Simulation summary

We ran r²SCAN on Pd9 Sn2 Zr1 [P4/mmm, #123] and found that its ħω_p is 2.93 eV, its Fermi-surface rms average of vF is 5.09 ×10⁵ m/s, its resistivity–mean free path product (ρλ) is 30.2 ×10⁻¹⁶ Ω m², its minimum unscreened plasma frequency is 2.67 eV, its ωp,max is 3.05 eV and its figure of merit ρλ along the optimal transport axis is 28.2 ×10⁻¹⁶ Ω m².
We ran r²SCAN on HfZrZn2 [Fm-3m] and found that its volume is 18 Å³ per atom.
We ran r2SCAN+U on tetragonal bismuth cobaltate [P4mm, #99] and found that its energy separation to the next valence band of the same spin is 0.00 eV.
We ran r2SCAN+rVV10 on Cs3InU3S8 [R-3m] and found that its indium site moment is 0.03 Bohr magnetons and its uranium site moment is 2.28 Bohr magnetons.